crystal & theory & remark & W$_{sep}$ (work of separation) [J/m²] \\
\hline
Σ39 (752)[-111] symmetric tilt grain boundary in bcc Mo & r2SCAN & not checked against measurements & 4.35 \\
Σ51 (1 1 10)[1-10] symmetric tilt grain boundary in bcc W & PBEsol & not checked against measurements & 6.34 \\